DFT results

formula & case & theory & remark & result \\
\hline
dried a-SiO₂ with strained, exposed Si sites and 1.4 free OH/nm² & reaction SnCl4 → SnCl3* + Cl* (opening one of the surface's Si-O bonds), 1.45 nm² periodic slab model & HSE06-D3(BJ)//r2SCAN+rVV10 & not checked against measurements; one patch of a glass that a learned potential made; the slab has a lower form & E(adsorbed products) − E(separated reactants) -2.71 eV \\
reaction cyclo[C(C(C)2)CHCHC(CH2)CHCH]* → cyclo[C(CC)CHCHC(CH2)CHCH]* + C* on Ru(0001) & - & optB88-vdW//rev-vdW-DF2 & not checked against measurements & reaction energy E_rxn, non-interacting separate adsorbates 0.02 eV \\
Si₀.₅Ge₀.₅(100)(2×1) at 1 ML Cl coverage (one Cl on each dimer atom) & reaction Cl* + Si2H6 → SiH3* + SiH3Cl, 1.22 nm² periodic slab model & r2SCAN+rVV10 & not checked against measurements; one random arrangement of the alloy & E(adsorbed products) − E(separated reactants) -0.68 eV; overall energy change of reaction from isolated reactants to isolated products -0.67 eV; desorption energy of the gaseous by-product 0.01 eV \\
*Mo(NH)Br₂ + *H → *Mo(NH)Br + *HBr over Mo/N-terminated β-phase Mo₂N(001) & - & optB88-vdW//rev-vdW-DF2 & this method puts whole depositions too far uphill & reaction energy E_rxn, non-interacting separate adsorbates 1.55 eV \\
reaction (MeCp)* + O* → cyclo[C(CH2)CHCHCHCH]* + OH* on Rh(211) & - & optB88-vdW//rev-vdW-DF2 & not checked against measurements & reaction energy E_rxn, non-interacting separate adsorbates -0.39 eV \\
CH₃C(CH₂)(CH₃)N* → CH₃C(CH₂)CH₃* + N* on the Si-terminated Mo₅Si₃(110) surface & - & r2SCAN+rVV10//rev-vdW-DF2 & not checked against measurements & reaction energy E_rxn, non-interacting separate adsorbates -0.30 eV \\
clean Si(001)-2×1 with rebonded SB steps & reaction C2H4(g) → C2H4* (addition to dangling bonds; one C atom bonds to each site) at two neighbouring rebonded atoms at a step's foot (bare Si and bare Si), 4.73 nm² cell & HSE06-D3(BJ)//r2SCAN+rVV10 & not checked against measurements; a structure isn't fully relaxed; the steps were kept buckled, though a level form with spins is lower in some methods & energy of reaction, from isolated reactants to product -2.60 eV \\
amorphous InGaZnO4 with 6.9 OH per nm² & reaction O-H* + SiH3(NiPr2) → O-SiH3* + HNiPr2 (first ligand exchange), 1.16 nm² cell & rev-vdW-DF2//r2SCAN+rVV10 & not checked against measurements; one patch of a glass that a learned potential made; the by-product is still bonded & ΔE_rxn from the separated reactants to the adsorbed products, prior to desorption -0.97 eV; desorption energy of the gaseous product 0.27 eV \\
dissociation of adsorbed TiCl₃ into adsorbed TiCl₂ and Cl on Si/Ti-terminated C54 TiSi₂(131) (a < b < c setting) & - & RPBE//rev-vdW-DF2 & this method puts whole depositions too far uphill & reaction energy E_rxn, non-interacting separate adsorbates -0.16 eV \\
dissociation of adsorbed cyclo[C(O)CH₂CHCHCHCHCH₂CH] into cyclo[C(O)CH₂CHCHCHCHCHCH]* and H* on Cu(111) & - & r2SCAN+rVV10//rev-vdW-DF2 & not checked against measurements & reaction energy E_rxn, non-interacting separate adsorbates -0.06 eV \\
non-crystalline SiOₓ of composition x = 1.5 (Si₄₄O₆₆ cell) & reaction Si-O + H2O → Si-OH + H-O of one molecule with one Si-O bond, at one Si–O bond (1.65 Å) chosen for its low-lying transition state, where the attacked Si has 3 O and 1 Si neighbors and the leaving O has 2 Si neighbors and a bond angle of 121° & PBE0-D3(BJ) on r2SCAN+rVV10 geometries & the same calculation in r2SCAN+rVV10 missed its lab check on reaction energies; the glass is a bond-switching model & reaction energy ΔE referenced to the isolated molecule and the bare glass, negative if favorable -0.17 eV \\
non-crystalline Y₂O₃ & reaction Y-O + HF → Y-F + H-O of one molecule with one Y-O bond, at one 2.18 Å bond selected for low product energy, attacked Y coordinated by 6 O, leaving O by 3 Y, Y–O–Y angles of 98° and 110° to the breaking bond & r2SCAN+rVV10 & this method missed its lab check on reaction energies; a learned potential made the glass; other bonds change too; the search is unsure in glasses with a metal; the molecule falls apart with no barrier; the attacked bond doesn't fully break & reaction energy ΔE referenced to the isolated molecule and the bare glass, negative if favorable -2.53 eV \\
SiHCl(ads) → SiCl(ads) + H(ads) on Si-terminated IrSi(011) (axes b < a < c) & - & RPBE//rev-vdW-DF2 & not checked against measurements & reaction energy E_rxn, non-interacting separate adsorbates -0.05 eV \\
loss of one H atom from adsorbed AlH₃Cl to the Al/Sc-terminated Al₃Sc(111) surface, leaving AlH₂Cl* and H* & - & r2SCAN+rVV10//rev-vdW-DF2 & this method puts whole depositions too far uphill & reaction energy E_rxn, non-interacting separate adsorbates -0.58 eV \\
reaction Ti(N(CH3)2)2(NH2)(Cp)* → Ti(N(CH3)2)2Cp(NH)* + H* on N/Ti-terminated TiN(100) & - & r2SCAN+rVV10//rev-vdW-DF2 & this method puts whole depositions too far uphill & reaction energy E_rxn, non-interacting separate adsorbates 0.27 eV \\
Mo(110) with 0.9 Br per nm² on its terrace & etch step *MoBr3 + *Br → MoBr4(g) (the Mo is an adatom, and takes Br from the terrace), 1.12 nm² cell & r2SCAN+rVV10 & not checked against measurements; the initial surface has a lower form; the open-shell product is less sure & E_rxn to the isolated products 6.81 eV \\
PH* → H* + P* on Si-terminated NiSi₂(111) & - & r2SCAN+rVV10//rev-vdW-DF2 & not checked against measurements & reaction energy E_rxn, non-interacting separate adsorbates -0.55 eV \\
adsorbed AlH₃I + adsorbed Cu → adsorbed AlH₂I + adsorbed CuH on Al-terminated θ-CuAl₂(001) & - & optB88-vdW//rev-vdW-DF2 & this method puts whole depositions too far uphill; the surface itself rearranges & reaction energy E_rxn, non-interacting separate adsorbates 0.12 eV \\
the reaction SiClI* → SiI* + Cl* on Co/Si-terminated CoSi(100) & - & optB88-vdW//rev-vdW-DF2 & not checked against measurements & reaction energy E_rxn, non-interacting separate adsorbates -0.08 eV \\
reaction Si2* → 2 Si* on Ru/Si-terminated CsCl-type RuSi(110) & - & rev-vdW-DF2 & not checked against measurements & reaction energy E_rxn, non-interacting separate adsorbates 0.32 eV \\
CH₃OH* → CH₂OH* + H* on the Si-terminated CoSi₂(111) surface & - & rev-vdW-DF2 & not checked against measurements & reaction energy E_rxn, non-interacting separate adsorbates 0.17 eV \\
adsorbed Ta(CH₃)₂ + adsorbed H → adsorbed Ta(CH₃) + adsorbed CH₄ on Si-terminated TaSi₂(10-12) & - & r2SCAN+rVV10//rev-vdW-DF2 & this method puts whole depositions too far uphill & reaction energy E_rxn, non-interacting separate adsorbates -0.20 eV \\
wz-CoO(0001) with 5.7 bridging OH nm⁻², as a model of the native oxide on cobalt & reaction [C2H3O2]* + MoCl5 → Cl* + [C2H3O2]MoCl4* at a full inhibitor layer of acetic acid (bound by AcOH + OH* → C2H3O2* + H2O; 5.7 per nm²), 1.40 nm² periodic slab model & HSE06-D3(BJ)//r2SCAN+rVV10 & not checked against measurements; its electronic state is in doubt; other bonds change too & E(adsorbed products) − E(separated reactants) -0.18 eV \\
reaction Ni(EtCp)* + H* → Ni* + EtCpH* on Ni(111) & EtCpH: 1-ethylcyclopentadiene & optB88-vdW//rev-vdW-DF2 & this method puts whole depositions too far uphill & reaction energy E_rxn, non-interacting separate adsorbates 0.93 eV \\